Simulation summary

According to r2SCAN+rVV10, the reaction Ru(tmm)(CO)3 → Ru(tmm)(CO)2* + CO (Ru(tmm)(CO)3 = tricarbonyl(trimethylenemethane)ruthenium) at a full inhibitor layer of HCOOH (bound by HCOOH + OH* → CHO2* + H2O; 1.4 per nm²), less one molecule per cell, on methylated a-SiO2 (SiOCH model) with 2.8 Si-CH3 and 1.4 OH per nm² (lateral cell area: 1.45 nm²) (remark: an unconfirmed saddle; one patch of a glass that a learned potential made; the slab may have a lower form) has a reacting Ru-O distance at the transition state of 2.70 Å and a reacting Ru-C distance at the transition state of 2.79 Å.